An In atom (bonded to 6 O; 2.68 Å from the defect) at interstitial H (charge +1; as a hydroxyl; nearest metals Zn at 2.4 Å, In at 2.6 Å, Ga at 2.6 Å, In at 2.7 Å and In at 2.8 Å) in amorphous In-Ga-Zn oxide (In:Ga:Zn = 10:1:1) was studied in r²SCAN (remark: not checked against measurements; a learned potential made the glass; without the cell's charged background, about 0.2 eV higher per unit of positive charge; with the core hole its sign may differ), where its ΔEB(In 1s, initial state) with respect to the pristine-film In average equals 0.13 eV and its initial-state indium 1s core-electron binding energy minus that of the same atom without the defect equals 0.19 eV.